First-principles data

[r2SCAN+rVV10] Al2VTe4 [Cmmm]: ρ_calc = 5.09 g/cm^3, energy relative to the most stable decomposition products = 48 meV per atom, crystal binding energy relative to isolated atoms = 3.71 eV per atom